Computed values

HSE06 run on triclinic K2InBiI5Br (P1) finished: Γ-point frequency of the computational cell's topmost phonon branch = 118.1 1/cm, mixing enthalpy with respect to R3 K2InBiBr6 and R3 K2InBiI6 = 1.599 meV per atom
HSE06 run on orthorhombic CdIn2SiAs2P2 (Fmm2) finished: Γ-point frequency of the computational cell's topmost phonon branch = 451.5 1/cm, mixing enthalpy with respect to I-42m CdIn2SiAs4 and I-42m CdIn2SiP4 = 6.566 meV per atom
r2SCAN run on rock-salt NaBr (Fm-3m) finished: Γ-point frequency of the computational cell's topmost phonon branch = 154.2 1/cm
r²SCAN+D3(BJ)-ATM run on monoclinic NaLi2TaO4 (C2/m) finished: Γ-point frequency of the computational cell's topmost phonon branch = 738.4 1/cm
r2SCAN run on NbVF6 (I4/mmm), -0.5% uniaxial strain along [110] finished: Γ-point frequency of the computational cell's topmost phonon branch = 610.0 1/cm, largest on-site spin moment = 2.237 μB, energy relative to the unstrained structure = 0.316 meV per atom, applied uniaxial stress (σ > 0 for tension) = -1.263 GPa
WC run on tetragonal Tl2PtBr5Cl (I4mm) finished: Γ-point frequency of the computational cell's topmost phonon branch = 320.7 1/cm
Stillinger-Weber (force field) run on Zn3HgSe4 (Amm2) finished: Γ-point frequency of the computational cell's topmost phonon branch = 365.6 1/cm, mixing enthalpy with respect to P42/mnm HgSe and P42/mnm ZnSe = 8.568 meV per atom
HSE06 run on rhombohedral Ag3NO3S (R3c) finished: Γ-point frequency of the computational cell's topmost phonon branch = 1073 1/cm